First-principles data

PET-OMat-S (machine-learned potential) run on NiHgPb₄ [I422, tetragonal] finished: volume per atom = 26.3 Å^3/atom
DFT (PBE) run on ditungsten nitride [P3̄1m, trigonal], (0001) plane strained biaxially by -1% finished: lattice strain Δd/d_0 of the (0001) planes = 1.395 %
PET-OMat-S (machine-learned potential) run on SnGe₂Si₃N₈ [C2/m, monoclinic], under uniaxial strain of +1.2% in the [100] direction finished: total energy per atom referenced to zero strain = 2.042 meV/atom, applied uniaxial stress (σ > 0 for tension) = 5.344 GPa
LDA+SOC run on LiB [P63/mmc] finished: near-Fermi-level density of states (DOS, window half-width ≈ 0.2 eV) = 0.150 states/eV per atom, average Fermi velocity = 5.795 10⁵ m/s
DFT (PBEsol) run on SnCd₂ZnO₄ [P3m1, trigonal] finished: near-Fermi-level density of states (DOS, window half-width ≈ 0.2 eV) = 0.095 states/eV per atom
DFT (PBEsol) run on AlB2-type yttrium diboride finished: near-Fermi-level density of states (DOS, window half-width ≈ 0.2 eV) = 0.323 states/eV per atom, average Fermi velocity = 6.118 10⁵ m/s
DFT (PBE) run on V₃NiAl₂B [Fd3̄m, cubic] finished: maximum spin magnetic moment on a single atom = 0.000 μB
SCAN run on MgTiSc₂ [Pmm2, orthorhombic], pressurized to 8 GPa finished: near-Fermi-level density of states (DOS, window half-width ≈ 0.2 eV) = 1.312 states/eV per atom
PET-OMat-S (machine-learned potential) run on barium selenide [P6₃/mmc, hexagonal], 0.5 GPa, wurtzite starting geometry finished: Voigt–Reuss–Hill shear modulus = 7.27 GPa, isotropic Young's modulus in the Voigt–Reuss–Hill (VRH) scheme = 20.12 GPa, enthalpy referenced to the rock salt (B1) polymorph = 135.9 meV/atom
PET-OMat-S (machine-learned potential) run on WMo₃ [P2/m, monoclinic], under uniaxial strain of +4.5% in the [100] direction finished: volume per atom = 16.1 Å^3/atom
PET-OMAD-S (machine-learned potential) run on L10 NiZn [P4/mmm] (remark: without LO-TO splitting) finished: highest Γ-point phonon frequency = 264 cm-1
DFT (PBEsol) run on Sr₂CdFeO₄ [I4/mmm, tetragonal], (100) plane strained biaxially by -0.8% finished: magnetization M = 0.39 Bohr magnetons per atom
DFT (PBEsol) run on In2GaAlS6 [R3] finished: conduction-band effective mass = 0.11 m₀
GFN1-xTB (tight binding) run on AlGaAs2 [Cm] finished: energy per atom referenced to the Cm-ordered phase with 44% unlike pairs = -2.040 meV/atom
DFT (PBEsol) run on HfNb₂CN₂ [C2/c, monoclinic] finished: near-Fermi-level density of states (DOS, window half-width ≈ 0.4 eV) = 0.336 states/eV per atom, relative energy vs. Immm ordering = -18.45 meV/atom
DFT (PBEsol) run on NiCu₂ [I4/mmm, tetragonal] finished: ρ_calc = 9.434 g/cc, mean nearest-neighbor separation = 2.475 angstrom, lattice constant a = 2.488 angstrom, c-axis length = 10.57 angstrom, average distance from the Ni site to its 12 nearest neighbors = 2.479 angstrom